First-principles data

a-Ta₂O₅ with an OH site density of 4.7 sites/nm², full inhibitor layer of acetylacetone (enol) (bound by Hacac + OH* → C5H7O2* + H2O), A = 1.27 nm², θ = 3.1 molecules nm⁻² by HSE06-D3(BJ)//r2SCAN+rVV10 (remark: r2SCAN+rVV10 missed its lab check on layers' densities and losses; one patch of a glass that a learned potential made; the slab has a lower form) -> mean per-molecule reaction energy (ΔE) -0.44 eV, reaction energy for returning the most weakly bound molecule to the layer -0.02 eV
dried amorphous SiO₂ surface exposing strained Si sites (free OH density 1.4 nm⁻²), full inhibitor layer of aniline (bound by aniline → C6H6N* + H*, opening a bond of the surface), A = 1.45 nm², θ = 1.4 molecules nm⁻² by ωB97M-V//r2SCAN+rVV10 (remark: r2SCAN+rVV10 missed its lab check on layers' densities and losses; one more molecule would fit; one patch of a glass that a learned potential made; sensitive to the site; the slab has a lower form) -> mean per-molecule reaction energy (ΔE) -2.22 eV
a-Al₂O₃ with an OH site density of 7.2 sites/nm², full inhibitor layer of aniline (bound by aniline + OH* → C6H6N* + H2O), A = 1.11 nm², θ = 4.5 molecules nm⁻² by rev-vdW-DF2//r2SCAN+rVV10 (remark: r2SCAN+rVV10 missed its lab check on layers' densities and losses; one patch of a glass that a learned potential made; the full layer is unfavourable at 200 °C and 100 Pa; the slab has a lower form) -> mean per-molecule reaction energy (ΔE) 0.35 eV, reaction energy for returning the most weakly bound molecule to the layer 0.44 eV
bare W(110), full inhibitor layer of ethanethiol (bound by EtSH → C2H5S* + ½ H2), 1.48 nm² cell, 6.1 molecules per nm² by r2SCAN+rVV10 (remark: this method missed its lab check on layers' densities and losses; the full layer's count is a toss-up) -> mean per-molecule reaction energy (ΔE) -2.43 eV, reaction energy for returning the most weakly bound molecule to the layer -2.28 eV
bare Mo(110), full inhibitor layer of benzoic acid (bound by PhCOOH → C7H5O2* + ½ H2), 1.54 nm² cell, 2.0 molecules per nm² by r2SCAN+rVV10 (remark: this method missed its lab check on layers' densities and losses) -> mean per-molecule reaction energy (ΔE) -4.71 eV, reaction energy for returning the most weakly bound molecule to the layer -5.24 eV
clean (0001) facet of Ru, full inhibitor layer of CF3COOH (bound by CF3COOH → C2O2F3* + ½ H2), A = 1.57 nm², θ = 6.3 molecules nm⁻² by rev-vdW-DF2//r2SCAN+rVV10 (remark: r2SCAN+rVV10 missed its lab check on layers' densities and losses) -> mean per-molecule reaction energy (ΔE) -1.30 eV, reaction energy for returning the most weakly bound molecule to the layer -0.24 eV
clean TiN(100) surface, full inhibitor layer of butanoic acid (bound by nPrCOOH → C4H7O2* + ½ H2), A = 1.78 nm², θ = 5.6 molecules nm⁻² by optB88-vdW//r2SCAN+rVV10 (remark: r2SCAN+rVV10 missed its lab check on layers' densities and losses; its electronic state is in doubt) -> mean per-molecule reaction energy (ΔE) -2.60 eV, reaction energy for returning the most weakly bound molecule to the layer -2.15 eV
a-Si₃N₄ with 4.3 NH₂/nm² and 4.3 NH/nm², full inhibitor layer of butanethiol (bound by BuSH + NH2* → C4H9S* + NH3), A = 1.16 nm², θ = 2.6 molecules nm⁻² by r2SCAN+rVV10 (remark: this method missed its lab check on layers' densities and losses; one patch of a glass that a learned potential made; the slab has a lower form; this layer may not form) -> mean per-molecule reaction energy (ΔE) -0.38 eV, reaction energy for returning the most weakly bound molecule to the layer -0.41 eV
a-HfO₂ with an OH site density of 6.7 sites/nm², full inhibitor layer of ethanethiol (bound by EtSH + OH* → C2H5S* + H2O), A = 1.19 nm², θ = 3.3 molecules nm⁻² by ωB97M-V//r2SCAN+rVV10 (remark: r2SCAN+rVV10 missed its lab check on layers' densities and losses; one patch of a glass that a learned potential made) -> mean per-molecule reaction energy (ΔE) 0.02 eV, reaction energy for returning the most weakly bound molecule to the layer 0.21 eV
a-WO₃ with 4.1 OH/nm² (W native oxide model), full inhibitor layer of acetic acid (bound by AcOH + OH* → C2H3O2* + H2O), A = 1.46 nm², θ = 3.4 molecules nm⁻² by ωB97M-V//r2SCAN+rVV10 (remark: r2SCAN+rVV10 missed its lab check on layers' densities and losses; another form might fill its gaps; one patch of a glass that a learned potential made) -> mean per-molecule reaction energy (ΔE) 0.06 eV, reaction energy for returning the most weakly bound molecule to the layer 0.24 eV
clean (111) facet of Cu, full inhibitor layer of thiophene (bound by thiophene → C4H3S* + ½ H2), A = 1.48 nm², θ = 4.7 molecules nm⁻² by rev-vdW-DF2//r2SCAN+rVV10 (remark: r2SCAN+rVV10 missed its lab check on layers' densities and losses; the full layer is unfavourable at 200 °C and 100 Pa) -> mean per-molecule reaction energy (ΔE) 0.02 eV, reaction energy for returning the most weakly bound molecule to the layer 0.15 eV
Cu₂O(100) with 5.6 bridging OH/nm² (model of native copper oxide), full inhibitor layer of ethanol (bound by EtOH + OH* → C2H5O* + H2O), A = 1.43 nm², θ = 5.6 molecules nm⁻² by HSE06-D3(BJ)//r2SCAN+rVV10 (remark: r2SCAN+rVV10 missed its lab check on layers' densities and losses) -> mean per-molecule reaction energy (ΔE) -0.20 eV, reaction energy for returning the most weakly bound molecule to the layer -0.17 eV
clean (001) surface of C54-TiSi₂, full inhibitor layer of aniline (bound by aniline → C6H6N* + H*), A = 1.57 nm², θ = 4.5 molecules nm⁻² by rev-vdW-DF2//r2SCAN+rVV10 (remark: r2SCAN+rVV10 missed its lab check on layers' densities and losses; the full layer is bonded otherwise than a lone molecule; the slab has a lower form) -> mean per-molecule reaction energy (ΔE) -1.33 eV, reaction energy for returning the most weakly bound molecule to the layer -0.93 eV